DFT results

| Formula | Space group | System | Theory | Remark | Result |
|---|---|---|---|---|---|
| Y3IrO6 | R-3 | yttrium-site magnesium | HSE06 | further charges may be stable | trap level Et − Ev (0/-1) 0.71 eV; trap depth Ec − Et (0/-1) 3.14 eV |
| Cd4Te3S | Pmm2 | sulfur vacancy | HSE06 | - | trap level Et − Ev (+2/0) 0.85 eV; trap depth Ec − Et (+2/0) 0.50 eV |
| Ba2B4Se13 | P2_1/c | selenium-site chlorine, atomic position 4e: 0.46, 0.23, 0.94 | DD-RSH-CAM | - | trap level Et − Ev (+1/0) 1.08 eV; trap depth Ec − Et (+1/0) 1.63 eV; trap level Et − Ev (0/-1) 1.22 eV; trap depth Ec − Et (0/-1) 1.49 eV |
| SrMgB2O5 | P21/c | interstitial O | HSE06 | further charges may be stable | trap level Et − Ev (0/-2) 2.56 eV; trap depth Ec − Et (0/-2) 4.07 eV |
| arsenopyrite-type RhP2 | P21/c | Se on P's site, site 4e at 0.34 0.62 0.13 | HSE06 | further charges may be stable | trap level Et − Ev (+1/0) 0.78 eV; trap depth Ec − Et (+1/0) 0.04 eV |
| monoclinic HfO2 | - | barium–tungsten complex (Ba(Hf)–W(Hf)) | PBE0 | some electrons of Ba_Hf–W_Hf(-3) may be the host's own | trap level Et − Ev (-2/-3) 5.91 eV |
| W2SeS3 | Pm | sulfur-site fluorine, at (-0.0, 0.5, 0.75) on the 1b Wyckoff position | r²SCAN+rVV10 with HSE06 band edges | - | trap level Et − Ev (+1/0) 0.80 eV; trap depth Ec − Et (+1/0) 0.73 eV; trap level Et − Ev (0/-1) 1.27 eV; trap depth Ec − Et (0/-1) 0.27 eV |
| NaRhZrO4 | Imma | zirconium-site aluminum | HSE06 | further charges may be stable | trap level Et − Ev (0/-1) 0.44 eV; trap depth Ec − Et (0/-1) 2.64 eV |
| Ba3In2P4 | C2/c | K on Ba's site, site 8f at 0.12 0.37 0.54 | r²SCAN+rVV10 with HSE06 band edges | - | trap level Et − Ev (0/-1) 0.02 eV; trap depth Ec − Et (0/-1) 1.80 eV |
| MgCd3Se4 | P-43m | magnesium-site lithium | DD-RSH-CAM | further charges may be stable | trap level Et − Ev (+1/-1) 0.65 eV; trap depth Ec − Et (+1/-1) 1.99 eV |
| YBiSe3 | P2_1/m | yttrium vacancy | HSE06 | further charges may be stable | trap level Et − Ev (+1/-1) 0.62 eV; trap depth Ec − Et (+1/-1) 1.30 eV; trap level Et − Ev (-1/-3) 0.73 eV; trap depth Ec − Et (-1/-3) 1.19 eV |
| CdInSbTe | R3m | cadmium-site praseodymium | HSE06 | 4f levels left out | trap level Et − Ev (+1/0) 0.81 eV; trap depth Ec − Et (+1/0) 0.00 eV |
| wurtzite AlN | P6_3mc | silicon–silicon complex (Si(Al)–Si(Al)) | PBE0 | at or just beyond a band edge in HSE06 | trap level Et − Ev (0/-2) 6.07 eV; trap depth Ec − Et (0/-2) 0.25 eV |
| CuMg2InS4 | I-42m | Li on Mg's site | HSE06 | further charges may be stable | trap level Et − Ev (0/-1) 0.45 eV; trap depth Ec − Et (0/-1) 1.95 eV |
| CdSc2Se4 | Fd-3m | Mg on Sc's site | HSE06 | - | trap level Et − Ev (0/-1) 0.04 eV; trap depth Ec − Et (0/-1) 1.31 eV |
| Ba2YHO3 | P4/nmm | hydrogen vacancy | HSE06 | - | trap level Et − Ev (+1/0) 3.24 eV; trap depth Ec − Et (+1/0) 1.34 eV; trap level Et − Ev (0/-1) 3.91 eV; trap depth Ec − Et (0/-1) 0.67 eV |